{"compound": "TlSr(CO3)2", "space_group": "C2/c", "method": "r2SCAN", "formation energy [eV/atom]": -1.76}